Simulation summary

1. GaAl$_{2}$N$_{3}$ [I4/mmm], -0.8% biaxial strain in the (001) plane: r2SCAN relative change in the (001) interplanar spacing 0.712 %
2. Ni$_{2}$B (dinickel boride) [I4/mcm], -1% biaxial strain in the (001) plane: r2SCAN relative change in the (001) interplanar spacing 0.940 %
3. GeSi$_{7}$ [I$\bar{4}$2m], +1% biaxial strain in the (001) plane: r2SCAN relative change in the (001) interplanar spacing -0.727 %
4. MgCdZn$_{2}$O$_{4}$ [I$\bar{4}$m2], +3% biaxial strain in the (001) plane: r2SCAN relative change in the (001) interplanar spacing -2.643 %
5. RuCo2NiSi8 [P4/mmm], +1% biaxial strain in the (001) plane: r2SCAN relative change in the (001) interplanar spacing -1.651 %
6. GaAlN2 [P-4m2], +0.8% biaxial strain in the (001) plane: r2SCAN relative change in the (001) interplanar spacing -0.898 %
7. ZrNbAs [I4/mmm], -0.8% biaxial strain in the (001) plane: r2SCAN relative change in the (001) interplanar spacing 0.523 %
8. Mg$_{2}$ScSn [P4/mmm], +1.2% biaxial strain in the (001) plane: r2SCAN relative change in the (001) interplanar spacing -0.619 %
9. AgCd$_{2}$GaTe$_{4}$ [I$\bar{4}$2m], +0.5% biaxial strain in the (001) plane: HSE06 relative change in the (001) interplanar spacing -0.647 %
10. La$_{2}$O$_{2}$Se (lanthanum oxyselenide) [I4/mmm], +1% biaxial strain in the (001) plane: r2SCAN relative change in the (001) interplanar spacing -0.640 %
11. ScTiZr6Cu4 [I4mm], -1.2% biaxial strain in the (001) plane: r2SCAN relative change in the (001) interplanar spacing 1.407 %
12. Ti$_{3}$Zn$_{2}$Ga [P4/mmm], -1.5% biaxial strain in the (001) plane: r2SCAN relative change in the (001) interplanar spacing 1.818 %
13. Au$_{3}$AsTe$_{4}$ [I$\bar{4}$2m], +2.25% biaxial strain in the (001) plane: r2SCAN relative change in the (001) interplanar spacing -3.623 %
14. ZnGeN$_{2}$ (zinc germanium dinitride) [I$\bar{4}$2d], +1% biaxial strain in the (001) plane: r2SCAN relative change in the (001) interplanar spacing -1.136 %
15. SnSiGe$_{2}$ [P$\bar{4}$m2], -2.25% biaxial strain in the (001) plane: r2SCAN relative change in the (001) interplanar spacing 1.692 %
16. Cd$_{2}$SSe [I4$_{1}$/amd], -1.5% biaxial strain in the (001) plane: r2SCAN relative change in the (001) interplanar spacing 1.239 %